Calculated properties

1. NbW3S3Se5 (Pm), neutral Se vacancy (site 4 of 5), 24-atom cell, from the pure elements: LAK (remark: doubtful: it includes the strain energy of another functional's geometry) formation energy 2.11 eV
2. tetragonal Al3AgLa12 (P4/mmm), V_La[0] defect (site 4 of 5), 32-atom cell, chemical potentials of the pure elements: GGA-PBEsol (remark: doubtful: the cell's symmetry or starting geometry may have kept it from a lower structure) formation energy 0.93 eV
3. Ca2Pt3CuAs4 (P-4m2), neutral As vacancy (site 3 of 3), 30-atom cell, from the pure elements: r²SCAN formation energy 2.43 eV
4. tetragonal FeTa2B2 (P4/mbm), V_Fe[0] defect, 30-atom cell, chemical potentials of the pure elements: SevenNet-0 (machine-learned potential) formation energy 1.70 eV